First-principles data

[GGA-PBEsol] ordered InSb0.75As0.25 (space group P-43m): compression modulus = 45 GPa
[GGA-PBEsol] Al7Cu (space group C2/m), neutral vacant Al site (Va_Al) (site 2 of 4), 32-atom cell: average DOS within approximately ±0.4 eV of the Fermi level = 0.388 states/eV per atom
[r²SCAN] IrMoO5 (space group Amm2), (010) surface, 9.8 Å film: work function = 5.34 eV
[PBEsol+D3(BJ)] Cu3Li (space group I4/mmm), (100)-oriented surface, 5.5 Å film: work function = 4.04 eV
[GGA-PBEsol] CrWB8 (space group C2/m), neutral vacant B site (Va_B) (site 3 of 4), 30-atom cell, from the pure elements: ΔEf = 2.40 eV
[EAM (force field)] NiCu3 (space group Pm-3m): ΘD (elastic) = 370.8 K
[HSE03] In2NP (space group P3m1), (11-20)-oriented surface, 7.8 Å film: theoretical smallest direct gap = 1.069 eV
[PET-OMAD-S (machine-learned potential)] Sn2AuCu2Ag (space group I4mm): atomic volume = 17.7 Å³/atom